bare W(110), ordered monolayer of the phosphonic acid C6H6F9O3P (R-PO(OH)2 → RPO3H* + ½ H2, R = 1H,1H,2H,2H-perfluorohexyl), 2.83 molecules per nm², 1 per cell | r2SCAN+rVV10 on rev-vdW-DF2 geometries (remark: not checked against measurements) | SAM formation energy per molecule vs the unfunctionalized surface and gas-phase precursor (negative if exothermic) -3.11 eV | work function of the unfunctionalized surface 5.03 eV
bare amorphous InGaZnO4, surface O atom (bonded to 2 Si of the adsorbate; 0.7 Å above the adsorbate-free surface's top heavy atom) beside reacted Si2H6 (split into H3OSi (with O from the slab, with no bond to the surface) and SiH3 (on O)), coverage 0.86 per nm² | r2SCAN ΔSCF on r2SCAN+rVV10 geometries (remark: its lab check passed, but had no case like this; one small patch, and a learned potential made the glass; other products may be lower) | O 1s XPS binding energy referred to the vacuum level of the surface before adsorption and calibrated to a single measured peak 537.60 eV | O 1s BE shift from the substrate signal 1.56 eV | initial-state contribution to the O 1s core-level shift relative to the substrate peak 0.08 eV | core-hole screening contribution to the O 1s BE shift relative to the substrate signal 1.48 eV